Q: What does MACE-MPA-0 (machine-learned potential) give for Al$_3$V$_3$N$_8$ (P$\bar{6}$)?
A: The elastic constant C44 is 36.23 GPa.

Task: estimate the PET-OMat-S (machine-learned potential) result for Mg3Hg (Pm-3m) (on the lattice of Mg3In).
Answer: longitudinal speed of sound in a polycrystal 2.898 km/s, transverse speed of sound in a polycrystal 1.416 km/s and elastic Debye temperature 167.5 K

Task: estimate the PBE+D3(BJ) result for VSnSe$_4$ (P3m1) (under an applied pressure of 1.5 GPa).
Answer: magnetic moment 0.18 μB/atom

Task: estimate the GGA-PBEsol result for In2B2AsSb3 (Pmm2).
Answer: volume 24.0 Å³/atom

Task: estimate the PET-OMat-S (machine-learned potential) result for NbSiC$_2$ (R3m).
Answer: bulk modulus 184 GPa

Q: What does GGA-PBEsol give for TiMoGe$_2$Si$_2$ (C2) (-1.2% (100) biaxial strain)?
A: The lattice constant a is 4.768 Å, the lattice constant b is 8.271 Å, the lattice constant c is 4.867 Å, the density is 6.771 g/cm³, the mean distance to the nearest neighbour is 2.533 Å and the shortest distance from Ti to its first shell of neighbours is 2.548 Å.

Q: What does DFT-LDA give for Y$_2$GaInN$_4$ (I$\bar{4}$m2)?
A: The electron effective mass is 0.21 m_e.

Task: estimate the r2SCAN+SOC result for Sc$_2$GaAlN$_4$ (P4/mmm).
Answer: volume 10.3 Å³/atom